{"formula": "hydroxylated β-Ga2O3(010) at a terminal OH coverage of 5.8 nm⁻² and a bridging OH coverage of 5.8 nm⁻²", "case": "Sn atom (in C4H13N2OSn; bonded to 2 N and O, and to 3 O of the surface) of the adsorbed product of the step O-Sn(NMe2)3* + H2O → O-Sn(NMe2)2(OH)* + HNMe2 (earlier: Sn(NMe2)4 binds at O-H and loses NMe2 as HNMe2), adsorbate coverage of 0.73 per nm²", "xc": "r²SCAN ΔSCF on r²SCAN+rVV10 geometries", "remark": "not checked against measurements; the product may have lower forms", "core-level Sn 3d5/2 binding-energy shift relative to Sn bonded to 4 N in gaseous Sn(NMe2)4 [eV]": 0.20, "initial-state part of the Sn 3d5/2 shift (relative to Sn bonded to 4 N in gaseous Sn(NMe2)4) [eV]": 0.93, "final-state (screening) part of the Sn 3d5/2 shift (relative to Sn bonded to 4 N in gaseous Sn(NMe2)4) [eV]": -0.73}
{"formula": "bare TiN (100) substrate", "case": "Sn atom (bonded to 4 Cl) of intact adsorbed SnCl4, adsorbate coverage of 0.86 per nm²", "xc": "RPBE ΔSCF on r²SCAN+rVV10 geometries", "remark": "not checked against measurements", "XPS chemical shift of Sn 3d5/2 vs. Sn bonded to 4 Cl in SnCl4(g) (adsorbate-free surface work function added) [eV]": -5.25}
{"formula": "amorphous InGaZnO4 with 6.9 OH per nm²", "case": "Sn atom (in C5H14NOSn; bonded to O, C and N, and to 2 O of the surface) of the adsorbed product of the step O-Sn(iPr)(NMe2)2* + H2O → O-Sn(iPr)(NMe2)(OH)* + HNMe2 (earlier: Sn(iPr)(NMe2)3 binds at O-H and loses NMe2 as HNMe2), coverage 0.86 per nm²", "xc": "r²SCAN ΔSCF on r²SCAN+rVV10 geometries", "remark": "not checked against measurements; one small patch, and a learned potential made the glass; the surface is metastable, as it has a lower form; the product may have lower forms", "core-level Sn 3d5/2 binding-energy shift (relative to Sn bonded to 3 N and C in gaseous Sn(iPr)(NMe2)3) [eV]": -0.13, "initial-state part of the Sn 3d5/2 shift (relative to Sn bonded to 3 N and C in gaseous Sn(iPr)(NMe2)3) [eV]": 0.64, "final-state (screening) part of the Sn 3d5/2 shift (relative to Sn bonded to 3 N and C in gaseous Sn(iPr)(NMe2)3) [eV]": -0.77}
{"formula": "adsorbate-free cubic-phase TaN(100) with structural distortion", "case": "Sn atom (in ClSn; bonded to Cl, and to Ta of the surface) of reacted SnCl4 (split into Cl2Sn (on Ta) and 2 × Cl (on Ta)), adsorbate coverage of 0.65 per nm²", "xc": "PBEsol ΔSCF on r²SCAN+rVV10 geometries", "remark": "not checked against measurements; the thin slab distorts; the surface is metastable, as it has a lower form; the slab is probably too thin, so it may be 0.4 eV off; other products may be lower", "XPS chemical shift of Sn 3d5/2 vs. Sn bonded to 4 Cl in SnCl4(g) (adsorbate-free surface work function added) [eV]": -5.73}